DFT results

Sc$_6$PdAg$_5$ [Cmmm] by r²SCAN -> average Sc Bader charge 1.56 e, average Pd Bader charge -1.89 e, average Ag Bader charge -1.49 e
Rb2CrCl2F4 [I4/mmm] by r2SCAN+U -> average Rb Bader charge 0.91 e, average Cr Bader charge 2.16 e, average Cl Bader charge -0.63 e, average F Bader charge -0.68 e
RuIr6Cu [P4/mmm] by r²SCAN -> average Ru Bader charge 0.44 e, average Ir Bader charge -0.14 e, average Cu Bader charge 0.41 e
AgGa$_3$Al [P6$_3$mc] by r²SCAN -> average Ag Bader charge -0.13 e, average Ga Bader charge -0.13 e, average Al Bader charge 0.53 e
NiAu$_2$GaO$_6$ [C2/c] by r2SCAN+U -> average Ni Bader charge 1.47 e, average Au Bader charge 1.22 e, average Ga Bader charge 1.99 e, average O Bader charge -0.98 e
CaPd$_4$Si$_3$ [P4/mmm] by r²SCAN -> average Ca Bader charge 1.42 e, average Pd Bader charge -0.61 e, average Si Bader charge 0.34 e
YZr$_4$Ru$_5$ [P4/mmm] by r²SCAN -> average Y Bader charge 1.52 e, average Zr Bader charge 1.57 e, average Ru Bader charge -1.56 e
C$_6$H$_6$Cl$_2$HgN$_2$O [P$\bar{1}$] by r2SCAN+rVV10 -> average Hg Bader charge 0.93 e, average C Bader charge 0.28 e, average O Bader charge -0.74 e, average N Bader charge -0.97 e, average H Bader charge 0.20 e, average Cl Bader charge -0.56 e
MnZrNbO6 [P42nm] by r2SCAN+U -> average Mn Bader charge 1.90 e, average Zr Bader charge 2.70 e, average Nb Bader charge 2.89 e, average O Bader charge -1.25 e
Pt$_2$FeAl [Pmmn] by r²SCAN -> average Pt Bader charge -1.45 e, average Fe Bader charge 0.81 e, average Al Bader charge 2.10 e
Fe2Ga3 [P-3m1] by r²SCAN -> average Fe Bader charge -0.02 e, average Ga Bader charge 0.02 e
RhZn$_{15}$ [P$\bar{6}$m2] by r²SCAN -> average Rh Bader charge -0.75 e, average Zn Bader charge 0.05 e
BaMg$_2$Si [P4/nmm] by r²SCAN -> average Ba Bader charge 1.09 e, average Mg Bader charge 0.81 e, average Si Bader charge -2.72 e
Hf3Ni6P5 [Pmmn] by r²SCAN -> average Hf Bader charge 1.80 e, average Ni Bader charge -0.12 e, average P Bader charge -0.93 e
MgZrRh$_4$Zn$_2$ [P4/mmm] by r²SCAN -> average Mg Bader charge 1.59 e, average Zr Bader charge 1.71 e, average Rh Bader charge -0.97 e, average Zn Bader charge 0.29 e
CsAgUS3 [Cmcm] by r2SCAN+rVV10 -> average Cs Bader charge 0.82 e, average Ag Bader charge 0.28 e, average U Bader charge 2.09 e, average S Bader charge -1.06 e
Ba$_2$MnNpS$_6$ [C2/m] by r²SCAN -> average Ba Bader charge 1.55 e, average Mn Bader charge 1.34 e, average Np Bader charge 1.97 e, average S Bader charge -1.07 e
AgNi$_3$(HPO$_4$)$_2$(PO$_4$) [C2/c] by r2SCAN+U -> average Ag Bader charge 0.72 e, average Ni Bader charge 1.43 e, average H Bader charge 0.67 e, average P Bader charge 3.88 e, average O Bader charge -1.50 e
AuGeAs2 [I-42d] by r²SCAN -> average Au Bader charge -0.24 e, average Ge Bader charge 0.45 e, average As Bader charge -0.10 e
Pd2Pt3Au [C2/m] by r²SCAN -> average Pd Bader charge 0.09 e, average Pt Bader charge -0.04 e, average Au Bader charge -0.07 e
GdPdAuSi$_2$ [I$\bar{4}$m2] by r²SCAN -> average Gd Bader charge 1.65 e, average Pd Bader charge -0.69 e, average Au Bader charge -1.04 e, average Si Bader charge 0.04 e
LaPd$_2$Au [R$\bar{3}$m] by r²SCAN -> average La Bader charge 1.65 e, average Pd Bader charge -0.52 e, average Au Bader charge -0.61 e
Mg$_2$C [Fm$\bar{3}$m] by r²SCAN -> average Mg Bader charge 1.60 e, average C Bader charge -3.20 e
Pd$_3$Sb$_2$S$_2$ [I2$_1$3] by r²SCAN -> average Pd Bader charge -0.06 e, average Sb Bader charge 0.57 e, average S Bader charge -0.49 e
CaCeAg2Cl8 [P2/m] by r2SCAN+rVV10 -> average Ag Bader charge 0.69 e, average Ca Bader charge 1.60 e, average Ce Bader charge 2.19 e, average Cl Bader charge -0.65 e
C18H8CuF4N2O4 [P-1] by r2SCAN+rVV10 -> average N Bader charge -1.31 e, average H Bader charge 0.11 e, average Cu Bader charge 1.20 e, average C Bader charge 0.45 e, average O Bader charge -1.23 e, average F Bader charge -0.68 e
C$_4$H$_5$IN$_4$O$_2$ [P$\bar{1}$] by r2SCAN+rVV10 -> average C Bader charge 0.38 e, average H Bader charge 0.06 e, average O Bader charge -0.49 e, average N Bader charge -0.30 e, average I Bader charge 0.40 e
AuAlTe$_2$ [Pccm] by r2SCAN+rVV10 -> average Au Bader charge -0.20 e, average Al Bader charge 1.97 e, average Te Bader charge -0.89 e
TbCrO$_4$ [I4$_1$22] by r2SCAN+U -> average Tb Bader charge 2.27 e, average Cr Bader charge 2.11 e, average O Bader charge -1.10 e
Y$_4$CS [P2/m] by r²SCAN -> average C Bader charge -2.48 e, average S Bader charge -1.81 e
Au2F5 [C2/c] by r²SCAN -> average Au Bader charge 1.39 e, average F Bader charge -0.55 e
Ni$_3$InTe$_2$ [I4/mmm] by r²SCAN -> average Ni Bader charge -0.04 e, average In Bader charge 0.49 e, average Te Bader charge -0.19 e